Calculated properties

Within transition-state theory on HSE06-D3(BJ)//r²SCAN+rVV10, H2 adsorbed on methylated amorphous SiO2 (a model of SiOCH), with 2.8 Si-CH3 and 1.4 OH per nm², carrying the product of O-H* + Mo(NMe2)4 → O-Mo(NMe2)3* + HNMe2 (surface cell area 1.45 nm², p = 10 Pa) (remark: not checked against measurements; a bond of the adsorbed molecule is much longer than in the gas; one patch of a glass that a learned potential made; the slab may have a lower form) is found to have a log10 of the equilibrium fractional coverage by the intact molecule, ignoring reactions (250 °C) of -11.4.

RuO4 adsorbed on a full inhibitor layer of butyltrihydroxysilane (bound by Si(nBu)(OH)3 → SiC4H11O3* + ½ H2; 5.1 per nm²), less one molecule per cell, on clean Ru(0001) surface (1.57 nm² of surface per supercell) was studied in r²SCAN+rVV10 (remark: the adsorbed precursor is ionized, so this holds only at about one per cell; the reference layer relaxed to a lower form), where its shortest distance from the molecule's Ru to an inhibitor's H equals 2.87 Å, its height of the precursor's Ru above the undisturbed layer's top heavy atom equals -0.1 Å and its net Bader charge of the adsorbed molecule equals -0.63 e.

Within ωB97M-V//r²SCAN+rVV10, the reaction HfCl4 → HfCl3* + Cl* at a full inhibitor layer of hexafluoroacetylacetone (enol) (bound by Hhfac + OH* → C5HO2F6* + H2O; 2.5 per nm²), less one molecule per cell, on a-HfO2 with a surface OH coverage of 6.7 per nm² (1.19 nm² of surface per supercell) (remark: not checked against measurements; one patch of a glass that a learned potential made; the reference layer relaxed to a lower form) is found to have a transition-state energy (relative to the separated reactants) of -1.34 eV, an activation barrier (from the adsorbed state) of 0.46 eV, a shift of the transition-state energy by the inhibitor (inhibited less uninhibited surface, each at its best site) of 1.21 eV and a reaction energy (from the separated reactants to the adsorbed products) of -2.21 eV.

Within r²SCAN+rVV10, the reaction Ru(EtCp)(dmpd) → RuC14H20* (in which its Ru-C bond parts; Ru(EtCp)(dmpd) = (2,4-dimethylpentadienyl)(ethylcyclopentadienyl)ruthenium) on amorphous MoO3 surface bearing 4.1 OH groups per square nanometer, a model of the native oxide on Mo metal (1.46 nm² of surface per supercell) (remark: this method missed its lab check on barriers; a spin crossing wasn't calculated; an approximate top, which may be no true saddle; an electron probably moves on adsorption; its electronic state is in doubt; one patch of a glass that a learned potential made; the adsorbed molecule is an ion; the path was followed in a higher electronic state) is found to have an activation barrier (from the adsorbed state) of 0.82 eV.

The reaction MoCl5 → MoCl4* + Cl* at a full inhibitor layer of butanoic acid (bound by nPrCOOH → C4H7O2* + ½ H2; 5.6 per nm²) on bare TiN(100) (1.78 nm² cell, gas at 10 Pa) was studied in transition-state theory on r²SCAN+rVV10 (remark: not checked against measurements; a product has no bond to the surface, and might desorb; an unconfirmed saddle; each molecule is taken to wait as the bound ion; with estimated vibrations), where its log10 of the reverse rate constant in s⁻¹ (400 °C) equals 9.8.

Within optB88-vdW//r²SCAN+rVV10, H2 adsorbed on amorphous WO3 with 4.1 OH per nm² (a model of tungsten's native oxide), carrying the product of O-H* + MoOF4 → O-MoOF3* + HF (1.46 nm² cell) (remark: not checked against measurements; one patch of a glass that a learned potential made; the precursor's own reaction is doubtful) is found to have a molecular adsorption energy (negative if bound) of -0.18 eV.

Within optB88-vdW//r²SCAN+rVV10, the reaction MoH2(C5H5)* + H2 → MoH3(C5H5)* + H* (with that H on an atom that held the fragment) on hydroxylated monoclinic ZrO2(-111), with 4.5 bridging OH per nm², carrying the product of O-H* + MoCp2H2 → O-MoH2(C5H5)* + CpH (1.33 nm² of surface per supercell) (remark: not checked against measurements) is found to have a reaction energy (from the separated reactants to the adsorbed products) of -0.40 eV.

Within rev-vdW-DF2//r²SCAN+rVV10, the reaction Ta(NtBu)(NMe2)3 → C10H26N4Ta* + H* (by C-H scission; Ta(NtBu)(NMe2)3 = (tert-butylimido)tris(dimethylamido)tantalum) at a full inhibitor layer of aniline (bound by aniline → C6H6N* + ½ H2; 5.4 per nm²) on clean Cu(111) surface (1.48 nm² of surface per supercell) (remark: not checked against measurements; a surface atom is drawn up, over an unknown barrier; from a constrained structure, not a true saddle) is found to have a transition-state energy (relative to the separated reactants) of 2.53 eV, an activation barrier (from the adsorbed state) of 3.15 eV and a shift of the transition-state energy by the inhibitor (inhibited less uninhibited surface, each at its best site) of 2.98 eV.

The reaction [C4H9S]* + Hf(NMe2)4 → NMe2* + [C4H9S]Hf(NMe2)3 (Hf(NMe2)4 = tetrakis(dimethylamido)hafnium) at a full inhibitor layer of butanethiol (bound by BuSH → C4H9S* + H*; 2.5 per nm²), less one molecule per cell, on bare TiC(100) (1.21 nm² cell, gas at 10 Pa) was studied in transition-state theory on rev-vdW-DF2//r²SCAN+rVV10 (remark: not checked against measurements; crowded by its periodic images; from a constrained structure, not a true saddle; with estimated vibrations), where its Arrhenius activation energy of the reaction from the adsorbed state (250 °C) equals 1.47 eV and its log10 of the rate constant of the reaction from the adsorbed state in s⁻¹ (250 °C) equals -1.0.

Within RPBE//r²SCAN+rVV10, the reaction C4H9S* → C4H9* + S* at a full inhibitor layer of butanethiol (bound by BuSH → C4H9S* + ½ H2; 5.4 per nm²) on clean Pt(111) surface (1.67 nm² of surface per supercell) (remark: r2SCAN+rVV10 missed its lab check on layers' densities and losses; the products may lie far above their lowest places; the reference surface relaxed to a lower form) is found to have a reaction energy (to the adsorbed products) of 0.39 eV.

Within rev-vdW-DF2//r²SCAN+rVV10, the reaction HfCpCl3 → C5H4Cl3Hf* + H* (by C-H scission, on the surface's metal atoms; HfCpCl3 = trichloro(cyclopentadienyl)hafnium) on clean c-TaN(100), distorted (1.54 nm² of surface per supercell) (remark: r2SCAN+rVV10 missed its lab check on barriers; its electronic state is in doubt; the ideal slab's distortion is peculiar to this cell) is found to have an activation barrier (from the adsorbed state) of 1.12 eV.

Bis(ethylcyclopentadienyl)ruthenium adsorbed on a full inhibitor layer of butanethiol (bound by BuSH → C4H9S* + ½ H2; 5.0 per nm²), less one molecule per cell, on Mo(110) surface covered by half a monolayer of oxygen on triply coordinated sites in a (2×1) pattern (surface cell area 1.82 nm², p = 10 Pa) was studied in transition-state theory on rev-vdW-DF2//r²SCAN+rVV10 (remark: not checked against measurements; a better pose may have been missed; the reference layer relaxed to a lower form; with estimated vibrations), where its log10 of the equilibrium fractional coverage by the intact molecule, ignoring reactions (250 °C) equals -9.7.

Within rev-vdW-DF2//r²SCAN+rVV10, the reaction HfCp(NMe2)3 → C11H22HfN3* + H* (by C-H scission; HfCp(NMe2)3 = (cyclopentadienyl)tris(dimethylamido)hafnium) at a full inhibitor layer of (dimethylamino)dimethyl(octyl)silane (bound by SiMe2(nOct)(NMe2) → SiC11H26N* + CH3*; 1.3 per nm²) on bare W(110) (1.48 nm² cell) (remark: not checked against measurements; an unconfirmed saddle) is found to have a transition-state energy (relative to the separated reactants) of 0.44 eV, an activation barrier (from the adsorbed state) of 1.27 eV and a shift of the transition-state energy by the inhibitor (inhibited less uninhibited surface, each at its best site) of 3.11 eV.

The reaction O-H* + MoCl5 → O-MoCl4* + HCl at a full inhibitor layer of butanethiol (bound by BuSH + OH* → C4H9S* + H2O; 5.8 per nm²) on hydroxyl-covered hexagonal La2O3(0001) (OH coverage 10.0 nm⁻²) (surface cell area 1.20 nm², p = 10 Pa) was studied in transition-state theory on r²SCAN+rVV10 (remark: not checked against measurements; from a constrained structure, not a true saddle; the final products' energy is unknown; the slab has a lower form; the surface has many forms, and lower ones may exist; with estimated vibrations), where its log10 of the net rate per site in s⁻¹, ignoring competing reactions (250 °C) equals -40.6, its log10 of the net rate per site in s⁻¹, ignoring competing reactions (400 °C) equals -31.9 and its log10 of the net rate per site in s⁻¹, ignoring competing reactions (550 °C) equals -26.4.

Within transition-state theory on rev-vdW-DF2//r²SCAN+rVV10, the reaction F* + MoCl5 → Cl* + MoFCl4 at a full inhibitor layer of aniline (bound by aniline → aniline*; 0.9 per nm²) on amorphous Al2O3 bearing 7.2 fluorine atoms per square nanometer (surface cell area 1.11 nm², p = 10 Pa) (remark: not checked against measurements; from a constrained structure, not a true saddle; one patch of a glass that a learned potential made; the products lie above the transition state; the slab has a lower form; with estimated vibrations) is found to have a Arrhenius activation energy of the reaction from the adsorbed state (400 °C) of 0.67 eV, a log10 of the rate constant of the reaction from the adsorbed state in s⁻¹ (400 °C) of 8.2 and a log10 of the reaction probability per collision (400 °C) of -5.1.

Bis(cyclopentadienyl)ruthenium adsorbed on NH2/H-terminated Si(100)-(2×1) (one of each per dimer, all NH2 on the same side of the dimer row) (surface cell area 1.18 nm², p = 10 Pa) was studied in transition-state theory on HSE06-D3(BJ)//r²SCAN+rVV10 (remark: not checked against measurements), where its log10 of the equilibrium fractional coverage by the intact molecule, ignoring reactions (250 °C) equals -6.5.

The reaction Ru(cymene)(chd·H)* + H2 → RuH(cymene)(chd·H)* + H* (with that H on an atom that held the fragment) on amorphous Ta2O5 with 4.7 OH/nm² after O-H* + Ru(cymene)(chd) → O-Ru(cymene)(chd·H)* (surface cell area 1.27 nm², p = 10 Pa) was studied in transition-state theory on optB88-vdW//r²SCAN+rVV10 (remark: not checked against measurements; a lower path may exist; one patch of a glass that a learned potential made; the slab has a lower form; with estimated vibrations), where its log10 of the rate constant of the reaction from the adsorbed state in s⁻¹ (250 °C) equals 1.7.

Within r²SCAN+rVV10, the reaction [C4H9S]* + HfCl4 → Cl* + [C4H9S]HfCl3 at a full inhibitor layer of butanethiol (bound by BuSH + OH* → C4H9S* + H2O; 3.8 per nm²), less one molecule per cell, on disordered RuO2/Ru(0001) with 3.8 OH nm⁻², a stand-in for ruthenium's native oxide (1.57 nm² of surface per supercell) (remark: not checked against measurements; from a constrained structure, not a true saddle; its electronic state is in doubt; one patch of a glass that a learned potential made; the reference layer relaxed to a lower form) is found to have a transition-state energy (relative to the separated reactants) of -1.01 eV and an activation barrier (from the adsorbed state) of 0.75 eV.